DFT results

## AlHf2NbO8 [I-4m2]
HSE06 results
lattice constant a: 6.703 Å
lattice constant c: 6.376 Å
density: 7.013 g/cm³
mean distance to the nearest neighbour: 1.837 Å